First-principles data

tetragonal PbZr₀.₅Ti₀.₅O₃(001) thin film (space group P4mm) with aluminum (001) top and bottom electrodes shorted together, 16 cation planes thick, ending in (Zr,Ti)O2 below and PbO above, ordered alloy, fcc Al strained to fit the film, abrupt single-domain model, polarized toward the top interface; LDA on r2SCAN+rVV10 geometries (remark: not checked against measurements; an electrode reconstructed; carriers spilled into the film in r2SCAN+rVV10, so barriers and fields reflect a pinned band edge, not the interface); through-thickness electric field in the film (positive along P, negative against it): 2.5 MV/cm
a shorted capacitor of wurtzite AlN (0001) between Ti-ended TiN(111) electrodes, 8 cation planes thick, rock-salt TiN strained to fit the film, abrupt single-domain model, with 1 N added for each outermost cation at its top interface, polarized away from the top interface; PBEsol on r2SCAN+rVV10 geometries (remark: not checked against measurements; an electrode reconstructed); through-thickness electric field in the film (positive along P, negative against it): -6.5 MV/cm
SrVO₃(001)/Pca2_1-Hf₀.₅Zr₀.₅O₂(001)/SrVO₃(001) heterostructure in short circuit with SrO electrode termination at both interfaces, 8 cation planes thick, ordered alloy, cubic perovskite SrVO3 strained to fit the film, abrupt single-domain model, polarization counted from cubic fluorite; self-consistent HSE06 on r2SCAN+rVV10 geometries (remark: not checked against measurements; the electrode is strained by up to 6.8%; sensitive to spin; a hybrid is unreliable in the metal); through-thickness electric field in the film (positive along P, negative against it): 5.3 MV/cm
short-circuited TaN(111)/Hf₀.₅Zr₀.₅O₂(100)/TaN(111) heterostructure with Ta-terminated TaN and with Hf₀.₅Zr₀.₅O₂ in the tetragonal P42/nmc phase, 8 cation planes thick, ordered alloy, clamped to the polar phase's lattice, pseudocubic indices, fourfold axis in the plane along the polar phase's long axis, rock-salt TaN strained to fit the film, abrupt single-domain model; r2SCAN+rVV10 (remark: not checked against measurements; some inner layers became distorted; an electrode reconstructed; rough, as the potential in the film isn't linear); through-thickness electric field in the film (absolute value): 0.3 MV/cm